Simulation summary

Compound	System	Theory	Remark	Shortest S-Ru contact [Å]	Bader charge averaged over the sulfur impurity atoms [e]	Average volume of the Voronoi polyhedra around the S solute atoms [Å3]
sulfur as an impurity at the asymmetrical 70° (10 6̄ 4̄ 1)//(8 6̄ 2̄ 9̄) boundary in h.c.p. ruthenium	lowest arrangement found, 3.97 solute atoms per nm²	DFT (r2SCAN)	the solute changed the boundary's structure; a lower structure may exist	2.22	-0.57	14.0